First-principles data

At the r²SCAN level, a Hg_Ga center in hexagonal gallium mononitride (q = -1) shows a displacement of Hg from the lattice site of 0.05 Å.

According to r2SCAN+rVV10, a same-side Se divacancy in free-standing single-layer 1T-PtSe2 (remark: such values missed their lab check) has a transition level above valence band (-1/-2) of 2.17 eV, a transition level below conduction band (-1/-2) of -0.60 eV and a transition level relative to the vacuum level (-1/-2) of -3.78 eV.

At the HSE06-D3(BJ)//r2SCAN+rVV10 level, the reaction [C4H6O2]H* + RuO4 → [C4H6O2]ORuO2(OH)* at a full inhibitor layer of butanoic acid (bound by nPrCOOH + NH2* → C4H7O2* + NH3; 4.3 per nm²) on a-Si3N4 with 4.3 NH2/nm² and 4.3 NH/nm² (surface cell area 1.16 nm²) (remark: not checked against measurements; its edge-sharing tetrahedra may be unusually reactive; one patch of a glass that a learned potential made; the slab has a lower form) shows a reaction energy (from the separated reactants to the adsorbed products) of -2.05 eV.

According to r²SCAN, ZrO2 in the polar orthorhombic Pca2_1 structure with Nb replacing 12.5% of the cations and 3.12% of the cation sites left empty for charge compensation (zero stress, one Zr27Nb4O64 SQS supercell, coherent switching path through the t-phase) (remark: not checked against measurements; the tetragonal structure is distorted) has a switching barrier of 37.3 meV per formula unit, an energy of the reversed state relative to the start, with the dopants left in place of 5.0 meV per formula unit and a spontaneous polarization (half the charge switched along c) of 51.4 μC/cm².

At the ωB97M-V//ωB97X-D3(BJ) level, gaseous RuHF3 (name: trifluorohydridoruthenium) (remark: a ground state's spin is unsure) shows a change in the cation's energy on relaxing from the neutral's geometry of -0.31 eV and a change in the anion's energy on relaxing from the neutral's geometry of -1.52 eV.

According to r2SCAN-D4//rev-vdW-DF2, solid Ga(C5H10NOS)3 (C5H10NOS has SMILES CCN(CC)C(=O)[S-]) (molecular crystal, P-1 symmetry, primitive-cell Z = 2, hypothetical structure with the In analogue as template) (remark: the same calculation in rev-vdW-DF2 missed its lab check on differences between like compounds) has a static sublimation energy (no vibrations) of 158.2 kJ/mol, a sublimation enthalpy at 298 K (estimated as the static energy minus 2RT) of 153.2 kJ/mol and a D4 dispersion part of the static sublimation energy of 100.5 kJ/mol.

According to r2SCAN with a full core hole, an O atom (neighbours Ga at 1.81 Å (which has 4 O), Zn at 2.05 Å (4 O), In at 2.14 Å (6 O)) in amorphous In-Ga-Zn oxide (In:Ga:Zn = 4:2:3) (defect-free, quenched sample 4, 1 eV broadening, energy scale calibrated to ZnO's measured peak) (remark: such values missed their lab check; a learned potential made the glass) has an onset of the O K-edge absorption (where the cross-section reaches 0.25 Mb) of 531.90 eV, a centroid of the O K-edge absorption (over 528 to 548 eV) of 538.37 eV, a peak energy of the O K-edge absorption (1st of 4 peaks) of 534.1 eV, a peak energy of the O K-edge absorption (2nd of 4 peaks) of 536.7 eV, a peak energy of the O K-edge absorption (3rd of 4 peaks) of 540.9 eV and a peak energy of the O K-edge absorption (4th of 4 peaks) of 543.3 eV.

According to rev-vdW-DF2, an ordered monolayer of the phosphonic acid C6H7O3P (R-PO(OH)2 → RPO3H* + ½ H2, R = phenyl) on unmodified gold (111) (1-molecule cell, 3.43 molecules/nm²) (remark: this kind of calculation missed its lab check; such changes were mostly too negative; without the herringbone reconstruction) has a change in work function on coating of -0.82 eV.

At the r2SCAN+rVV10 level, a Cl atom (bonded to Sn, and to Ru of the surface; Cl-Sn 2.73 Å, Cl-surface Ru 2.48 Å) of intact adsorbed SnCl4 on clean RuAl(110) slab (at a coverage of 1.00/nm²) (remark: partly dissociated, with a bond stretched by over 18%; at best metastable, as a reacted form is lower) shows a height above the adsorbate-free surface's top heavy atom of 2.4 Å.

At the transition-state theory on optB88-vdW//r2SCAN+rVV10 level, the reaction O-H* + MoCl5 → O-MoCl4* + HCl at a full inhibitor layer of (dimethylamino)trimethylsilane (bound by SiMe3(NMe2) + H* → SiC3H9* + C2H7N; 2.5 per nm²), less one molecule per cell, on amorphous HfO2 film surface with an areal OH density of 6.7/nm² (1.19 nm² slab cell, gas phase at 10 Pa) (remark: not checked against measurements; from a constrained structure, not a true saddle; one patch of a glass that a learned potential made; the true top may be higher; with estimated vibrations) shows a log10 of the net rate per site in s⁻¹, ignoring competing reactions (250 °C) of -4.6, a log10 of the net rate per site in s⁻¹, ignoring competing reactions (400 °C) of -0.8 and a log10 of the net rate per site in s⁻¹, ignoring competing reactions (550 °C) of -0.7.

At the rev-vdW-DF2 level, C2H2 adsorbed on the Mo(321) surface (remark: this method missed its lab check) shows an adsorption energy (negative if bound) of -3.84 eV and a formation energy (against CH4(g) and H2(g)) of 0.67 eV.

At the RPBE on rescaled rev-vdW-DF2 geometries level, Hf in place of one Si atom 0.6 Å below the Co/Si-terminated CoSi(100) surface (remark: the same calculation in rev-vdW-DF2 missed its lab check on pure metals; the clean slab may be magnetic) shows a substitution energy (Hf taken from solid Hf, Si returned to solid Si) of 0.31 eV.

At the LAK on r2SCAN geometries level, an O atom (bonded to 2 In and 1 Ga; 3.06 Å from the defect) at interstitial H (charge +1; as a hydroxyl; nearest metals In at 2.4 Å, In at 2.6 Å, Ga at 2.9 Å, In at 3.0 Å and Ga at 3.1 Å) in InGaZnO4 (amorphous) (remark: such values missed their lab check; a learned potential made the glass) shows a quadrupole coupling C_Q of ¹⁷O of -3.71 MHz.

At the r²SCAN level, an O atom (bonded to 1 In and 2 Zn; 2.71 Å from the defect) at an O vacancy holding two H (charge +2; as one H on metal and a hydroxyl; the missing O was bonded to 1 Ga and 3 Zn; nearest metals Zn at 1.8 Å, Zn at 1.9 Å, Zn at 2.1 Å, Ga at 2.4 Å and In at 3.4 Å) in amorphous multicomponent oxide with In, Ga and Zn cations in a mole ratio of 1:2:1 (remark: such values missed their lab check; a learned potential made the glass) shows a quadrupole coupling C_Q of ¹⁷O of 4.19 MHz and a field-gradient asymmetry η of 0.36.

At the r2SCAN ΔSCF on r2SCAN+rVV10 geometries level, a surface Rh atom (bonded to 9 Rh, and to Al of the adsorbate; level with the adsorbate-free surface's top heavy atom) beside intact adsorbed AlHMe2 on Rh(111) (clean surface) (at a coverage of 1.01/nm²) (remark: its lab check passed, but had no case like this; at best metastable, as a reacted form is lower) shows a core-level Rh 3d5/2 binding energy (from the Fermi level, calibrated to one measured line) of 306.82 eV, a core-level Rh 3d5/2 binding-energy shift (relative to the substrate's own line) of -0.40 eV, an initial-state part of the Rh 3d5/2 shift (relative to the substrate's own line) of -0.54 eV and a final-state (screening) part of the Rh 3d5/2 shift (relative to the substrate's own line) of 0.14 eV.

At the optB88-vdW//rev-vdW-DF2 level, the reaction Ru(tmm)(CO)3* + O* → Ru(tmm)(CO)2* + CO2* on Ru(0001) (tmm: trimethylenemethane) (remark: this method puts whole depositions too far uphill) shows a reaction energy (each species adsorbed separately) of 0.60 eV.

At the HSE06 level, orthorhombic In2Au2Ba (Pnma, orthorhombic) (structure optimized with r2SCAN, axes chosen so that c > a > b) shows a product ρλ of resistivity and mean free path (constant mean free path, along a) of 23.8 ×10⁻¹⁶ Ω m², a product ρλ of resistivity and mean free path (constant mean free path, along b) of 13.3 ×10⁻¹⁶ Ω m², a product ρλ of resistivity and mean free path (constant mean free path, along c) of 29.0 ×10⁻¹⁶ Ω m² and a product ρλ of resistivity and mean free path (constant mean free path, from the conductivity's mean over directions) of 19.8 ×10⁻¹⁶ Ω m².

According to PBEsol ΔSCF on r2SCAN+rVV10 geometries, a C atom (in C3H7Cl2Si; bonded to 2 H and 2 C) of reacted Si(nPr)Cl3 (split into C3H7Cl2Si (on Cu) and Cl (on Cu)) on bare Cu(111) (coverage 1.14 per nm²) (remark: not checked against measurements; other products may be lower) has a core-level C 1s binding-energy shift (relative to C bonded to 2 H and 2 C in gaseous Si(nPr)Cl3, after adding the adsorbate-free surface's work function) of -1.83 eV.

At the r2SCAN+rVV10 level, zinc-blende-type AlN alloyed with Er at a cation fraction of 50% (zero pressure, one Al24Er24N48 SQS) shows an effective coordination number of Al of 4.0, a mean bond length of Al of 1.934 Å, an effective coordination number of Er of 4.0, a mean bond length of Er of 2.216 Å, an effective coordination number of N of 3.4 and a mean bond length of N of 2.020 Å.

At the r²SCAN level, an O atom (neighbours Ga at 1.85 Å (which has 4 O), Ga at 1.88 Å (4 O), In at 2.09 Å (5 O); 2.36 Å from the defect) at interstitial H (charge 0; as H on metal; nearest metals Ga at 2.0 Å, Ga at 2.7 Å, Ga at 2.8 Å, Ga at 3.0 Å and Ga at 3.1 Å) in amorphous In-Ga oxide (In:Ga = 1:2) (remark: a learned potential made the glass; this form is never the stable one in HSE06) shows a net s spin on the atom (in its PAW sphere) of 0.005 electrons and a net p spin on the atom (in its PAW sphere) of 0.040 electrons.

At the rev-vdW-DF2 level, SiH2I2 on tetragonal WSi2(112) with Si termination shows a zero-point energy change on adsorption of 0.01 eV, a net Bader charge on the adsorbate of 0.06 e, a work function change on adsorption (one adsorbate per 1.24 nm²) of -0.44 eV and a highest harmonic wavenumber of the adsorbate of 2188 cm-1.

At the transition-state theory on HSE06-D3(BJ)//r2SCAN+rVV10 level, the reaction Si-H* + RuO4 → Si-(RuO4·H)* on H-capped silicon (100)-(2×1) surface, one H on each atom of the dimers (1.18 nm² slab cell, gas phase at 10 Pa) (remark: r2SCAN+rVV10 missed its lab check on sticking probabilities; a lower path may exist; a lower, reacted state exists; an electron probably moves on adsorption; with estimated vibrations) shows a log10 of the rate constant of the reaction from the adsorbed state in s⁻¹ (250 °C) of 9.6.

At the r2SCAN ΔSCF on r2SCAN+rVV10 geometries level, a Cl atom (in CHCl3MoO2; bonded to Mo; Cl-Mo 2.29 Å; one of 2 alike) of the adsorbed product of the step O-MoCl4* + HCOOH → O-MoCl3(O2CH)* + HCl (earlier: MoCl5 binds at O-H and loses Cl as HCl) on SiO2(101) (α-cristobalite, single SiOH: 4.9 nm⁻²) (at a coverage of 0.61/nm²) (remark: not checked against measurements; the product may have lower forms) shows a core-level Cl 2p3/2 binding-energy shift (relative to Cl bonded to H in gaseous HCl) of -2.55 eV, an initial-state part of the Cl 2p3/2 shift (relative to Cl bonded to H in gaseous HCl) of 0.13 eV and a final-state (screening) part of the Cl 2p3/2 shift (relative to Cl bonded to H in gaseous HCl) of -2.68 eV.

According to r2SCAN+rVV10, SiH4 adsorbed at a fluorinated α-Al2O3(1-102) surface carrying 8.2 singly coordinated and 8.2 bridging F atoms per nm² (non-dissociative adsorption, θ = 0.82 nm⁻²) (remark: not checked against measurements; the surface is metastable, as it has a lower form) has an adsorption energy (negative if bound) of -0.22 eV.